Simulation summary

r2SCAN-D4/SMD//B3LYP-D4 predicts that neutral Si–O bond hydrolysis in SiF3–OSi(OH)F2 (SiO2 cluster model) in water (3 further explicit waters, in pure water, associative path) (remark: this method missed its lab check) has a reactant-complex free energy at 25 °C, referenced to the free reactants of 5.5 kJ mol⁻¹, a Gibbs energy change from the separated reactants to the first intermediate (adduct) at 25 °C of -12.3 kJ mol⁻¹, a ΔG‡(TS2, H transfer) measured from the separated reactants at 25 °C of -13.8 kJ mol⁻¹, a Gibbs free energy of the second intermediate (adduct) relative to the separated reactants at 25 °C of -16.1 kJ mol⁻¹, a ΔG(isolated reactants → TS3) at 25 °C with Si-O bond breaking and H transfer in TS3 of 9.6 kJ mol⁻¹ and a G(product complex) − G(separated reactants) at 25 °C of -2.3 kJ mol⁻¹.
transition-state theory on optB88-vdW//r2SCAN+rVV10 predicts that the reaction [C2H3O2]* + HfCp2Me2 → Me* + [C2H3O2]Hf(C5H5)2Me* (HfCp2Me2 = bis(cyclopentadienyl)dimethylhafnium) at a full inhibitor layer of acetic acid (bound by AcOH + OH* → C2H3O2* + H2O; 6.7 per nm²) on amorphous HfO2 with 6.7×10¹⁴ OH/cm² (1.19 nm² cell, gas at 10 Pa) (remark: not checked against measurements; from a constrained structure, not a true saddle; one patch of a glass that a learned potential made; with estimated vibrations) has an Arrhenius activation energy for reaction from the adsorbed state (250 °C) of 1.81 eV, a log10(k/s⁻¹) from the adsorbed state at 250 °C of -6.1, a log kb (base 10, backward reaction, s⁻¹) at 250 °C of 11.8 and a log10(forward TOF / s⁻¹) at 250 °C, without the back reaction of -11.1.
r2SCAN meta-GGA gives O bound to the Ni vacancy in cubic Ni3Si [Pm-3m] (O next to 1 Si and 2 Ni) (remark: rough, from a coarse k-mesh) a V_rel of 3.2 Å3.
LAK on r2SCAN geometries predicts that germanium-doped InAs (F-43m) with a dopant concentration of 2.8×10²⁰ atoms/cm³ (1.56% of the indium replaced) (periodic array of neutral dopants, at the undoped r2SCAN+rVV10 lattice, no spin-orbit coupling) (remark: not checked against measurements) has an electron Fermi energy (EF − Ec) from the unperturbed host band structure at the same carrier concentration of 1.073 eV and a rigid-band density of states at the Fermi level of the undoped host at the same electron concentration of 1.8e+21 per eV per cm³.
r2SCAN+rVV10 gives pseudomorphic V on clean TiC(100) (3 monolayers) a surface work function of 3.70 eV, a shortest interfacial bond length to substrate C of 1.97 Å, a Bader partial charge per atom in the first layer of 0.42 e, an absolute Hirshfeld spin moment per atom of the top layer of 1.68 Bohr magnetons and a d-band center (εd) of the topmost layer relative to EF of 0.87 eV.
r2SCAN meta-GGA gives interstitial O near the interface of SiO2 on Si(001) under 1.5% biaxial compression (0.1 Å into the Si from interface 1, bonded to 2 Si at charge 0, bonded to 2 Si at charge -2) (remark: one site in one model; shallow levels aren't counted) a stable defect charge state q from VBM to CBM of Si of 0.00 e.
RPBE on rescaled r2SCAN geometries gives a freestanding (110) thin film (t = 0.71 nm) of cubic Al [Fm-3m] (5 atomic layers) (remark: this method missed its lab check on elements' work functions) a Φ of 3.94 eV.
dielectric-dependent range-separated hybrid r2SCAN predicts that free-standing monolayer GeS (puckered) has a computed band gap of 3.46 eV.
RPBE on r2SCAN+rVV10 geometries predicts that a shorted capacitor of tetragonal (P4mm) BaTiO3 (001) between RuO2-ended SrRuO3(001) electrodes (9 cation planes thick, ending in BaO, cubic perovskite SrRuO3 strained to fit the film, abrupt single-domain model, polarity named as it started) (remark: not checked against measurements; the film is so thin that its interfaces distort its middle; the film lost most of its polarization as it relaxed) has an out-of-plane electric field E_film (negative if opposed to the polarization P) of -0.4 MV/cm.
rev-vdW-DF2 gives adsorbed CH2C(O)CHC(CH2)O on Rh(111) (remark: this method missed its lab check) an E_form (ref. CH4(g), H2O(g), H2(g)) of 4.47 eV.
PBE0-D3(BJ)/SMD//B3LYP-D4 gives Si–O bond cleavage in SiH2(OSiH3)–OSiH3 (HSQ cluster model) by OH⁻ in aqueous solution (3 further explicit waters, etchant at 1 mol/L, associative path) (remark: this method missed its lab check) a Gibbs free energy barrier at 25 °C (largest rise from the reactants or any preceding minimum) of 42.4 kJ mol⁻¹ and a log₁₀(k_TST/s⁻¹) per bond (25 °C, [etchant] = 1 M) of 5.4.
RPBE//rev-vdW-DF2 gives MoO2Cl(ads) → MoOCl(ads) + O(ads) on tetragonal MoSi2(110) (Mo/Si termination) (remark: this method puts whole depositions too far uphill) a ΔrE for separately adsorbed species of -0.26 eV.
LAK + Boltzmann transport with a constant mean free path predicts that hexagonal Ti6Si2B [P-62m] (r2SCAN structure) (remark: not checked against measurements) has an orbital magnetoresistance with the field perpendicular to the current (three-axis average, field × mean free path = 100 T nm) of 0.47 %, an orbital magnetoresistance with the field perpendicular to the current (three-axis average, field × mean free path = 1000 T nm) of 25 %, a longitudinal Lorentz-force magnetoresistance Δρ/ρ0 (three-axis mean, B × mean free path = 100 T nm) of 0.24 % and a longitudinal Lorentz-force magnetoresistance Δρ/ρ0 (three-axis mean, B × mean free path = 1000 T nm) of 12 %.
transition-state theory on rev-vdW-DF2//r2SCAN+rVV10 predicts that 1-hexyne adsorbed on clean (0001) surface of ruthenium (1.01 nm² cell, gas at 10 Pa) (remark: this method missed its lab check on desorption) has a log10 of the equilibrium site occupancy (fraction of sites) by the intact molecule at 250 °C, neglecting reactions of 0.0.
harmonic transition-state theory on optB88-vdW//rev-vdW-DF2 predicts that the dissociation of adsorbed SiClN(CH3)2 into adsorbed N(CH3)2 and SiCl on the Si-terminated C54 TiSi2(111) surface (remark: the same calculation in rev-vdW-DF2 missed its lab check on barriers) has a log10 of the forward rate coefficient in s⁻¹ at 200 °C of 6.3, a log10 of the forward rate coefficient in s⁻¹ at 300 °C of 7.4 and a log10 of the forward rate coefficient in s⁻¹ at 400 °C of 8.2.
DD-PBE0 predicts that hydrogen interstitial (H_i) in a-In-Ga-Zn-O with In:Ga:Zn = 1:1:2 (mean over sites) (remark: a learned potential made the glass; not checked against measurements; in r2SCAN it would probably ionise first at some sites) has a lowest elementary-step migration energy of metal-bound H to another metal, charge -1 of 0.81 eV.
B3LYP-D4/C-PCM with no outer waters gives aqueous [Ag(HSO4)(H2O)3] (roughly tetrahedral, singlet, ligand bound by 1 sulfuryl O, protonated at sulfuryl O; ligand, in any protonation state: sulfate) a max. harmonic vib. freq. of 3829 cm⁻¹.
transition-state theory on r2SCAN+rVV10 gives the reaction PH2(tBu) → C4H10P* + H* (by P-H scission, with the H going to the surface's O, opening one of the surface's Si-O bonds; PH2(tBu) = (tert-butyl)phosphine) on SiOCH model surface of methylated a-SiO2 (2.8 Si-CH3/nm², 1.4 OH/nm²) (1.45 nm² cell, gas at 10 Pa) (remark: this method missed its lab check on sticking probabilities; one patch of a glass that a learned potential made; the slab may have a lower form; with estimated vibrations) a log10 of the prefactor of the reaction from the adsorbed state in s⁻¹ at 250 °C of 11.2 and a log10(k/s⁻¹) from the adsorbed state at 250 °C of -17.4.
ωB97M-V//ωB97X-D3(BJ) predicts that gaseous Cu(C2H4)⁻ (in loosely held pieces, anion of: (ethylene)copper) has a spin degeneracy of the electronic ground state of 1.
GGA-PBEsol gives random substitution of silicon by phosphorus in cubic CoSi [P213] (3.1 per 100 lattice sites, or 6% of the Si sites) a density of states at the Fermi level of 0.17 states/(eV atom).
a collision-limit estimate on PBE0-D3(BJ) predicts that the gas-phase reaction Pt(CO)3 → Pt(CO)2 + CO (remark: not checked against measurements) has a common logarithm of an upper bound on the high-pressure-limit rate constant in s⁻¹ at 200 °C of 6.6, a common logarithm of an upper bound on the high-pressure-limit rate constant in s⁻¹ at 300 °C of 8.5 and a common logarithm of an upper bound on the high-pressure-limit rate constant in s⁻¹ at 400 °C of 9.9.
transition-state theory on RPBE with r2SCAN+rVV10's prefactor gives a single Ru adatom on W(110) with Pt in a quarter of its top layer (remark: not checked against measurements; the added element's arrangement is assumed) a single-path hopping rate in the most favorable direction at 25 °C of 1.1e-09 s⁻¹, a single-path hopping rate in the most favorable direction at 100 °C of 2.1e-05 s⁻¹, a single-path hopping rate in the most favorable direction at 250 °C of 1.5 s⁻¹ and a single-path hopping rate in the most favorable direction at 400 °C of 730 s⁻¹.
optB88-vdW//rev-vdW-DF2 gives the reaction Al(C2H5)2(Cp)* → Al(C2H5)2* + (Cp)* on Al-terminated Al3Ta(110) (remark: the same calculation in rev-vdW-DF2 missed its lab check) a reaction barrier measured from the adsorbed reactant of 0.17 eV and an ETS relative to the gas-phase reactant of -0.82 eV.
B2GP-PLYP-D3(BJ)//ωB97X-D3(BJ) gives the gas-phase dissociative ionization e⁻ + IrMeCl3 → IrCl3 + CH3⁺ + 2 e⁻ (remark: not checked against measurements) a thermochemical reaction threshold ΔE(0 K) of 12.12 eV.
r2SCAN-D4/SMD//B3LYP-D4 predicts that HF-mediated Si–O bond scission in the SiO2 model cluster SiF3-OSi(OH)2F in water (3 further explicit waters, etchant at 1 mol/L, associative path) (remark: this method missed its lab check; in ωB97M-V/SMD it lies below a neighboring minimum, so is no barrier from that side) has a relative Gibbs energy of the third transition state (hydrogen transfer, 25 °C, separated reactants = 0) of -4.3 kJ mol⁻¹.
r2SCAN meta-GGA predicts that a vacancy of Ti next to interstitial H in anatase TiO2 [I41/amd] (charge -3) has a net Bader charge of one titanium atom located 4.3 Å from the centre of the defect of 2.29 e.
HSE06 on r2SCAN geometries gives an H atom (of a hydroxyl; nearest O at 1.035 and 1.46 Å; its O has Ga at 1.83 Å (which has 4 O), Zn at 2.00 Å (4 O)) at interstitial H (charge +1; as a hydroxyl; nearest metals Ga at 2.3 Å, Zn at 2.3 Å, Ga at 2.4 Å, Ga at 2.6 Å and Zn at 2.8 Å) in amorphous gallium zinc oxide with an atomic Ga:Zn ratio of 1:1 (remark: such values missed their lab check, which had only other elements; a learned potential made the glass) a ²H C_Q of 0.121 MHz and an asymmetry parameter of the nuclear quadrupole interaction of 0.09.
DFT-LDA predicts that polar orthorhombic ZrO2 whose cation sites are 12.5% Al and 6.25% Ge, with 3.12% of the O sites vacant to compensate (stress-free, one quasi-random Zr26Al4Ge2O62 cell, single domain, axis 1 the long one and 3 along the polarization as counted from fluorite) (remark: not checked against measurements; the polar phase is strongly distorted) has a stiffness tensor element c11 of 256 GPa, a stiffness tensor element c22 of 351 GPa, a stiffness tensor element c33 of 330 GPa, a stiffness tensor element c23 of 128 GPa, a stiffness tensor element c13 of 89 GPa and a stiffness tensor element c12 of 116 GPa.
rev-vdW-DF2 gives an antiparallel bilayer of CdBr2 on InSe in AbbA CbA stacking (sites lettered from the bottom, anions in capitals, strained to a common lattice) (remark: not checked against measurements) an out-of-plane potential difference (top minus bottom, in vacuum) of 71.2 mV, an interlayer shear mode of rigid layers of 13.5 cm⁻¹ and an interlayer breathing mode frequency in the rigid-layer approximation of 23.8 cm⁻¹.
r2SCAN meta-GGA gives H on O's site in rhombohedral YOF [R-3m] (remark: may be far off, from a poor partition) a Bader charge on H for defect charge state q = +1 of -0.70 e and a Bader charge on H for defect charge state q = -1 of -0.69 e.
PBE0-D3(BJ)//ωB97X-D3(BJ) gives the gas-phase dissociation Nb(O)H3 → NbH3 + O (remark: not checked against measurements; a structure keeps a stray imaginary mode) a BDE at 0 K of 7.71 eV.
r2SCAN ΔSCF on r2SCAN+rVV10 geometries gives a surface Ga atom (bonded to 3 N and 2 F; 1.8 Å below the surface's top heavy atom; one of 3 alike) of GaN(0001) with 75% F coverage relative to the top-layer Ga sites (remark: its lab check passed, but had no case like this; the slab has an unscreened polarization field) a final-state component of the Ga 2p3/2 CLS (referenced to the substrate line) of 0.43 eV.